Calculated properties

a-In–Ga–Zn–O with cation ratio In:Ga:Zn = 1:3:6, mean spectrum of 8 random O atoms, pristine, quenched model 7, 1 eV broadening, energies calibrated against the measured ZnO peak; r2SCAN with half a core hole (remark: not checked against measurements; a learned potential made the glass); peak cross-section of the O K-edge absorption (the only peak): 1.11 Mb
amorphous Ga-Zn-O with Ga:Zn = 1:5, O atom (neighbours Ga at 1.87 Å (which has 4 O), Zn at 1.91 Å (3 O), Zn at 2.07 Å (4 O), Zn at 2.10 Å (4 O); 2.84 Å from the defect) at an O vacancy (charge +2; the missing O was bonded to 4 Zn; nearest metals Zn at 1.9 Å, Zn at 2.4 Å, Zn at 2.7 Å, Zn at 2.8 Å and Ga at 3.1 Å), 1 eV broadening applied, energy calibrant: measured ZnO peak; r2SCAN with half a core hole (remark: not checked against measurements; a learned potential made the glass; includes a lasting rearrangement of the glass); peak cross-section of the O K-edge absorption (the only peak): 1.43 Mb